Ir2RhAl8 [Immm], (001) surface, 11.4 Å film / HSE12s / E_vac − EF 4.7 eV